Compound  Symmetry  Case  Theory  Remark  Result
second intermediate in the aqueous cleavage of the Hf-N bond of HfF3-NHHf(OH)3 (a cluster model of the oxidised surface of a nitride of Hf) by HF2⁻  -  3 further explicit waters, etchant at 1 mol/L, a path on which the metal first binds the new group; at this point: with the bond whole and a new group other than water on the metal  B3LYP-D4/C-PCM  -  interatomic distance r(Hf-N) for the bond to the departing group 2.294 angstrom
the reaction AlH(CH3)2* → Al(CH3)2* + H* on Al/Ni-terminated NiAl(110) precovered with 7.5 CH3 per nm²  -  0.94 nm² cell  rev-vdW-DF2  this method missed its lab check on clean surfaces' barriers; the layer rearranges into a higher form than its reference, and a lower one may exist; an adsorbed state may be short-lived; the layer rearranges into a lower form than its reference; the layer has a lower arrangement that the search missed; counts from the reactant's rearranged layer; the top may be too high, as its layer is in a higher form than the reactant's  E$_{a}$,rev (from separately adsorbed products) 0.29 eV
TiN(111) slab capped by a complete layer of NH in place of the next N plane  -  surface Ti atom (bonded to 5 N, and to O of the adsorbate; 1.1 Å below the adsorbate-free surface's top heavy atom; one of 3 alike) beside reacted CO2 (turned into CHNO2 (with NH from the slab, on Ti)), θ = 1.08 nm⁻²  r2SCAN on r2SCAN+rVV10 geometries  an idealized termination; other products may be lower  ground-state partial charge on Ti from Bader analysis 1.93 e; Bader charge on Ti in the core-hole state, including the charge of the hole 1.56 e
RuSi  Pm-3m  solute V atoms, chemical potentials bounded by the elemental phases or spontaneous vacancy formation, competing compounds not considered  PBEsol on r2SCAN geometries  the same calculation in r2SCAN missed its lab check; the lone guest isn't fully relaxed; this route is in doubt  Ru-rich equilibrium activation enthalpy of diffusion via V_Ru, with its most stable site as the zero of energy 5.58 eV; activation energy for Ru-vacancy-mediated diffusion at equilibrium under Si-rich conditions, referenced to the most stable site 4.07 eV
indium gallium oxide (amorphous, 1 In per 5 Ga)  -  H atom (neighbours Ga at 1.58 Å (which has 4 O), Ga at 2.11 Å (4 O); nearest O at 2.34 and 2.39 Å) at interstitial H (charge -1; as H on metal; nearest metals Ga at 1.6 Å, Ga at 2.1 Å, In at 2.9 Å, Ga at 3.0 Å and Ga at 3.0 Å)  HSE06 on r2SCAN geometries  such values missed their lab check, which had only other elements; a learned potential made the glass; usually not the lowest form at this charge  nuclear quadrupole coupling constant C_Q of ²H 0.072 MHz; EFG tensor asymmetry 0.12
reaction Ni(iPr-dad)2* → Ni(iPr-dad)* + iPr-dad* on Al-terminated Ni2Al3(10-11)  -  iPr-dad: 1,4-diisopropyl-1,4-diazabutadiene  RPBE//rev-vdW-DF2  this method puts whole depositions too far uphill; the surface itself rearranges  Δ$_{r}$E for separately adsorbed species -4.11 eV
the aqueous cleavage of the Ge-Ge bond of GeH2(GeH3)-GeH3 (a cluster model of germanium) by water  -  2 further explicit waters, in pure water, direct path with no adduct  PBE0-D3(BJ)/SMD//B3LYP-D4  this method missed its lab check; ωB97M-V's barriers for Ge and SiGe are far above those from measured etch rates  free energy of activation ΔG$_{act}$ (25 °C, max. rise from reactants or any prior minimum) 174.6 kJ mol⁻¹; log10 of the pseudo-first-order Eyring rate constant per bond in s⁻¹ at 25 °C in pure water -17.8
non-crystalline SiO$_{2}$ bearing 4.1 surface OH groups per nm²  -  reaction (O)2Si(OEt)2* + H2O → (O)2Si(OH)(OEt)* + EtOH (co-reactant's ligand exchange; following O-H* + Si(OEt)4 → O-Si(OEt)3* + EtOH and then O-H* + O-Si(OEt)3* → (O)2Si(OEt)2* + EtOH; the grafted Si is bonded to two O of the surface), 1.45 nm² supercell  transition-state theory on HSE06-D3(BJ)//r2SCAN+rVV10 with a CCSD(T) cluster correction  r2SCAN+rVV10 missed its lab check on barriers; one patch of a glass that a learned potential made  log10 surface reaction rate constant (s⁻¹, from the adsorbed state, 300 °C) -1.3; log10 surface reaction rate constant (s⁻¹, from the adsorbed state, 400 °C) 0.3
a free-standing (010) film of 6 cation layers cut from polar orthorhombic (Pca21) HfO2  -  polar axis c, 2×1 cell, bare, doped with 2 N for O and 1 O vacancy per 53 Å² cell, dopants in the middle layers  PBEsol on r2SCAN+rVV10 geometries  not checked against measurements; the doped film is only metastable; includes a rearrangement of a face  energy of solution of nitrogen from NH$_{3}$, releasing H$_{2}$O 2.498 eV per N
gas-phase ligand-exchange reaction InHCl$_{2}$ + BH$_{3}$ → InH$_{2}$Cl + BH$_{2}$Cl  -  -  PBE0-D3(BJ)//ωB97X-D3(BJ)  not checked against measurements  enthalpy of reaction at 298 K 4.2 kJ mol⁻¹
an Al vacancy near the interface of SiO2 on the polar faces of Al0.25Ga0.75N  -  5.9 Å into the Al0.25Ga0.75N from interface 1, the metal face, (0001), of Al0.25Ga0.75N against SiO2, at a site bonded to 4 N, Fermi level at the VBM of Al0.25Ga0.75N, against fcc Al  HSE06  one site in one model; the defect moves or rebonds away from this site; not converged with the cell's size; a hybrid's energy for a metal is a doubtful reference; not checked against measurements  formation energy for a defect charge of +2 7.53 eV
cubic Y$_{2}$O$_{3}$  -  $\mathrm{V_{Y}}$–$\mathrm{V_{O}}$ pair, charge 0, spin 1/2, on the Y site with 6 O at a mean 2.28 Å, about C1 symmetry, nucleus: O with 3 Y at 2.14 to 2.19 Å, 3.27 Å from the atom with the most spin  DD-PBE0 on HSE06 geometries  this charge is never the stable one  isotropic hyperfine interaction with the oxygen-17 nucleus -2.61 MHz; uniaxial hyperfine constant b of the oxygen-17 nucleus (A∥ = a + 2b) -2.90 MHz; ¹⁷O NQCC -1.40 MHz; local spin population from Voronoi analysis 0.016 electrons